Calculations on the (110) face of cubic AuGeSc [F-43m, cubic] (4.4 Å thick film) with PBE yield a surface energy of 1.2 J/m².

Calculations on the (11-20) face of trigonal Ga2SiTe [P3m1, trigonal] (4.1 Å thick film) with PBE yield a computed band gap of 1.4 eV.

With PET-OMat-S (machine-learned potential), we obtain for the (100) face of orthorhombic NiPtSi2 [Pmn2_1, orthorhombic] (5.3 Å thick film) a surface energy of 1.5 J/m².

Calculations on orthorhombic BCoNi [Ima2, orthorhombic] with PET-OMat-S (machine-learned potential) yield a bulk modulus of 257 GPa.

With PET-OMAD-S+D3(BJ) (machine-learned potential), we obtain for trigonal MgS2Se2Zn3 [P3m1, trigonal] a formation energy of -0.9 eV per atom.

Calculations on monoclinic Br2ClH8ILi4O4 [Pm, monoclinic] with r2SCAN (remark: doubtful: it includes the strain energy of another functional's geometry) yield a formation energy of -1.4 eV per atom.

With SevenNet-0 (machine-learned potential), we obtain for NiCuIn2 [P4/mmm] a volume of 16 Å³ per atom.

With PBEsol, we obtain for a neutral zinc vacancy (VZn) (site 1 of 2) in monoclinic MgO2Zn [C2/m, monoclinic] (relative to the pure elements, supercell of 24 atoms) a formation energy of 4.5 eV.